First-principles data

TiMo2TaS8 (No. 156); PBEsol; average DOS within approximately ±0.4 eV of the Fermi level 0.281 states/eV per atom
NbPt3S6Se2 (P2/m), -3% biaxial strain in the (100) plane, other dimensions held; PBE+D3(BJ) (remark: doubtful); average DOS within approximately ±0.4 eV of the Fermi level 0.355 states/eV per atom; total energy per atom referenced to zero strain 18.56 meV/atom
TaNb3O8 (No. 12), under 5 GPa pressure; PBE; average DOS within approximately ±0.4 eV of the Fermi level 0.440 states/eV per atom
HfTiSbP (No. 156), 25% unlike-species pairs, P3m1 ordering; r2SCAN; average DOS within approximately ±0.4 eV of the Fermi level 0.343 states/eV per atom; E − E(P63mc ordering) 3.113 meV/atom
HfNi6Ge3Si3 (No. 187); LDA; average DOS within approximately ±0.4 eV of the Fermi level 0.553 states/eV per atom
pyrochlore cadmium osmate, under uniaxial strain of -1% in the [111] direction; PBEsol; average DOS within approximately ±0.4 eV of the Fermi level 0.556 states/eV per atom; total energy per atom referenced to zero strain 1.031 meV/atom; stress along the uniaxial loading direction (positive for tension) -2.515 GPa
Ti3Mo5N8 (Pmm2), -1.5% uniaxial strain along [001]; PBE; average DOS within approximately ±0.4 eV of the Fermi level 0.322 states/eV per atom; total energy per atom referenced to zero strain 3.596 meV/atom; stress along the uniaxial loading direction (positive for tension) -7.446 GPa
Pt2TeSe3 (No. 10), under biaxial strain of -1% in the (001) plane; r2SCAN+D3(BJ) (remark: doubtful); average DOS within approximately ±0.4 eV of the Fermi level 0.222 states/eV per atom
TaNbMo2S8 (No. 6), under uniaxial strain of -1.2% in the [010] direction; r2SCAN+D3(BJ); average DOS within approximately ±0.4 eV of the Fermi level 0.462 states/eV per atom; total energy per atom referenced to zero strain 1.689 meV/atom; stress along the uniaxial loading direction (positive for tension) -2.573 GPa
Sn2Mo2S7Se (No. 6); PBE; average DOS within approximately ±0.4 eV of the Fermi level 0.352 states/eV per atom
SnReS3Se (No. 156), under biaxial strain of -0.75% in the (0001) plane; PBE+D3(BJ); average DOS within approximately ±0.4 eV of the Fermi level 0.438 states/eV per atom; total energy per atom referenced to zero strain 1.509 meV/atom; avg. in-plane stress (+ = tension) -1.589 GPa
NaLiVO2 (No. 8), under uniaxial strain of +0.75% in the [010] direction; PBE; average DOS within approximately ±0.4 eV of the Fermi level 0.458 states/eV per atom; largest single-site spin moment (m_max) 1.788 Bohr magnetons; total energy per atom referenced to zero strain 0.365 meV/atom; stress along the uniaxial loading direction (positive for tension) 1.259 GPa